Simulation summary

We ran r2SCAN on Pd$_{2}$AuSi$_{4}$ (space group No. 166) and found that its σ$_{abs}$/V for a small spherical nanoparticle in water at λ = 400–700 nm is 17 μm²/μm³ and its σ$_{abs}$/V for a small spherical nanoparticle in water at λ = 700–1350 nm is 5.0 μm²/μm³.
When Y$_{3}$RuGa$_{3}$Sn$_{2}$ (space group No. 189) is calculated with r2SCAN, the σ$_{abs}$/V for a small spherical nanoparticle in water at λ = 400–700 nm is 9.7 μm²/μm³ and the σ$_{abs}$/V for a small spherical nanoparticle in water at λ = 700–1350 nm is 3.6 μm²/μm³.
We ran r2SCAN on Ca$_{2}$PdCu$_{3}$P$_{4}$ (space group No. 115) and found that its σ$_{abs}$/V for a small spherical nanoparticle in water at λ = 400–700 nm is 21 μm²/μm³ and its σ$_{abs}$/V for a small spherical nanoparticle in water at λ = 700–1350 nm is 8.1 μm²/μm³.
We ran r2SCAN on IrAu2Sn6 (space group Immm) and found that its σ$_{abs}$/V for a small spherical nanoparticle in water at λ = 400–700 nm is 15 μm²/μm³ and its σ$_{abs}$/V for a small spherical nanoparticle in water at λ = 700–1350 nm is 4.1 μm²/μm³.
We ran r2SCAN on Y$_{2}$Pd$_{3}$ZnSi$_{4}$ (space group No. 115) and found that its σ$_{abs}$/V for a small spherical nanoparticle in water at λ = 400–700 nm is 18 μm²/μm³ and its σ$_{abs}$/V for a small spherical nanoparticle in water at λ = 700–1350 nm is 8.2 μm²/μm³.
We ran r2SCAN on SrAu2InGa (space group I-4m2) and found that its σ$_{abs}$/V for a small spherical nanoparticle in water at λ = 400–700 nm is 28 μm²/μm³ and its σ$_{abs}$/V for a small spherical nanoparticle in water at λ = 700–1350 nm is 4.5 μm²/μm³.
We ran r²SCAN+rVV10 on InSnSb2 (space group R-3m) and found that its σ$_{abs}$/V for a small spherical nanoparticle in water at λ = 400–700 nm is 7.2 μm²/μm³ and its σ$_{abs}$/V for a small spherical nanoparticle in water at λ = 700–1350 nm is 2.6 μm²/μm³.
When Ti$_{2}$MoGe (space group No. 123) is calculated with r2SCAN, the σ$_{abs}$/V for a small spherical nanoparticle in water at λ = 400–700 nm is 9.9 μm²/μm³ and the σ$_{abs}$/V for a small spherical nanoparticle in water at λ = 700–1350 nm is 3.3 μm²/μm³.
When Y2InSe (space group Cmcm) is calculated with r²SCAN+rVV10, the σ$_{abs}$/V for a small spherical nanoparticle in water at λ = 400–700 nm is 25 μm²/μm³ and the σ$_{abs}$/V for a small spherical nanoparticle in water at λ = 700–1350 nm is 9.9 μm²/μm³.
We ran r2SCAN on Sc$_{4}$Pd$_{15}$Bi (space group No. 123) and found that its σ$_{abs}$/V for a small spherical nanoparticle in water at λ = 400–700 nm is 9.6 μm²/μm³ and its σ$_{abs}$/V for a small spherical nanoparticle in water at λ = 700–1350 nm is 4.9 μm²/μm³.
When RuRh$_{6}$Ga (space group No. 123) is calculated with r2SCAN, the σ$_{abs}$/V for a small spherical nanoparticle in water at λ = 400–700 nm is 7.5 μm²/μm³ and the σ$_{abs}$/V for a small spherical nanoparticle in water at λ = 700–1350 nm is 1.7 μm²/μm³.
We ran r²SCAN+rVV10 on Ag2GaSnTe4 (space group Fmm2) and found that its σ$_{abs}$/V for a small spherical nanoparticle in water at λ = 400–700 nm is 7.5 μm²/μm³ and its σ$_{abs}$/V for a small spherical nanoparticle in water at λ = 700–1350 nm is 7.5 μm²/μm³.
When Ti$_{4}$ZnGeN$_{2}$ (space group No. 187) is calculated with r2SCAN, the σ$_{abs}$/V for a small spherical nanoparticle in water at λ = 400–700 nm is 17 μm²/μm³ and the σ$_{abs}$/V for a small spherical nanoparticle in water at λ = 700–1350 nm is 5.1 μm²/μm³.
When TiFeCoGe (space group No. 216) is calculated with r2SCAN, the σ$_{abs}$/V for a small spherical nanoparticle in water at λ = 400–700 nm is 7.5 μm²/μm³ and the σ$_{abs}$/V for a small spherical nanoparticle in water at λ = 700–1350 nm is 4.5 μm²/μm³.
When Hf$_{2}$Zn$_{3}$Ga (space group No. 69) is calculated with r2SCAN, the σ$_{abs}$/V for a small spherical nanoparticle in water at λ = 400–700 nm is 14 μm²/μm³ and the σ$_{abs}$/V for a small spherical nanoparticle in water at λ = 700–1350 nm is 5.7 μm²/μm³.
When ZrNiSiP (space group No. 129) is calculated with r2SCAN, the σ$_{abs}$/V for a small spherical nanoparticle in water at λ = 400–700 nm is 14 μm²/μm³ and the σ$_{abs}$/V for a small spherical nanoparticle in water at λ = 700–1350 nm is 4.8 μm²/μm³.